DFT results

Formula	Space group	Case	Functional	Work function [eV]
LaIn2	Imma	(103) surface	r²SCAN	3.72
MoAs2Se	No. 2	(101) surface plane	r²SCAN+rVV10	4.72
ZrNTe	No. 166	(0001) surface plane	r²SCAN	5.35
anti-CdI2-type Ti2O	-	(01-12) surface plane	GGA-PBEsol	3.61
Ga2PtPr	No. 63	(112) surface plane	r²SCAN	3.69
NiFeP	No. 62	(101) surface plane	r²SCAN	4.49
IrGe2	No. 64	(311) surface plane	r²SCAN	4.72
RuNi2Ta	No. 123	(221) surface plane, spin-unpolarized	GGA-PBEsol	4.71